formula & case & functional & remark & E$_B$(In 3d) − ⟨E$_B$(In 3d, defect-free film)⟩ [eV] \\
\hline
a-InGaZnO$_4$ obtained at a quenching rate of 270 K ps⁻¹ & In atom (with a share of the trapped electrons; neighbours O at 1.99, 2.20 and 2.21 Å; nearest metal Zn at 2.53 Å; 4.02 Å from the defect) at interstitial H (charge -1; as a hydroxyl; nearest metals Zn at 2.1 Å, Ga at 2.3 Å, Ga at 2.5 Å, In at 2.9 Å and In at 3.2 Å) & LAK ΔSCF on r²SCAN geometries & not checked against measurements; a learned potential made the glass; metals trap two of the electrons, and in HSE06 such forms are almost never as stable as charge +1; includes a lasting rearrangement of the glass; without the cell's charged background, about 0.2 eV higher per unit of positive charge & -0.10 \\